{"formula": "Ge6SnSi3C6", "sg": "Pm", "xc": "DFT-PBEsol", "energy of mixing ΔE_mix (reference states: Ge3Si2C3 and Ge3Sn2C3, both in space group Fmm2) [meV atom⁻¹]": 8.724}